DFT results

an O dangling bond (backed by two Hf) near the interface of amorphous HfO2 on monolayer WS2, 1.2 Å into the amorphous HfO2 from interface 1
functional: TASK
remark: one site in one model; one charge is only metastable; the glass itself may hold the carrier; the same calculation in HSE06 missed its lab check
transition level above valence band of monolayer WS2 (+1/0): -0.42 eV
transition level above valence band of monolayer WS2 (+1/-1): -0.53 eV
transition level above valence band of monolayer WS2 (0/-1): -0.63 eV